Simulation summary

According to r2SCAN on HSE06 geometries, oxygen at an interstitial site neighboring nitrogen at an interstitial site (O(i)–N(i)) in diamond cubic Si (Fd-3m) (charge 0, spin 1/2, about Cs symmetry, nucleus: Si with 4 Si at 2.36 to 2.43 Å, 5.63 Å from the atom with the most spin) (remark: this charge is never the stable one; the isotropic part lacks core polarization) has an isotropic hyperfine interaction with the ²⁹Si nucleus of -89.4 MHz and a ²⁹Si dipolar hyperfine coupling T (A∥ = a_iso + 2T) of -5.81 MHz. At the HSE06 level, interstitial C in alpha-quartz SiO2 (P3221) (charge -1, spin 1/2, about C1 symmetry, nucleus: Si with 3 O at 1.62 to 1.63 Å and 1 C at 1.81 Å, 1.81 Å from the atom with the most spin, mean of 2 alike) (remark: the isotropic part lacks core polarization) shows an isotropic hyperfine interaction with the ²⁹Si nucleus of 43.8 MHz and a ²⁹Si dipolar hyperfine coupling T (A∥ = a_iso + 2T) of -3.09 MHz. According to PBEsol on HSE06 geometries, the silicon vacancy neighboring the oxygen vacancy (V(Si)–V(O)) in sinoite (N2OSi2) (charge 0, spin 1, about C1 symmetry, nucleus: Si with 1 O at 1.63 Å and 3 N at 1.69 to 1.74 Å, 1.69 Å from the atom with the most spin, the lower in isotropic coupling's size of 2 such) (remark: the ground state is unsure; the isotropic part lacks core polarization) has an isotropic hyperfine interaction with the ²⁹Si nucleus of 12.5 MHz and a ²⁹Si dipolar hyperfine coupling T (A∥ = a_iso + 2T) of -1.09 MHz. According to HSE06, the silicon vacancy neighboring an arsenic-for-silicon substitution (V(Si)–As(Si)) in 4H-CSi (4H polytype, charge -2, spin 1/2, on the quasi-cubic site of Si and the quasi-cubic site of Si, about C1 symmetry, nucleus: Si with 4 C at 1.84 to 1.90 Å, 1.84 Å from the atom with the most spin) (remark: the isotropic part lacks core polarization) has an isotropic hyperfine interaction with the ²⁹Si nucleus of 31.4 MHz and a ²⁹Si dipolar hyperfine coupling T (A∥ = a_iso + 2T) of 1.08 MHz. According to r2SCAN on HSE06 geometries, a germanium-for-nitrogen substitution (Ge(N)) in β-N4Si3 (P6_3/m) (charge -2, spin 1/2, on the N site with 3 Si at a mean 1.74 Å, about Cs symmetry, nucleus: Si with 4 N at 1.67 to 1.74 Å, 3.05 Å from the atom with the most spin, mean of 2 alike) (remark: this charge is never the stable one; the isotropic part lacks core polarization) has an isotropic hyperfine interaction with the ²⁹Si nucleus of -117 MHz and a ²⁹Si dipolar hyperfine coupling T (A∥ = a_iso + 2T) of -6.10 MHz.